Calculated properties

Within Stillinger-Weber (force field), Hg2Zn2SSe2Te (No. 38) is found to have a bulk modulus B of 65 GPa.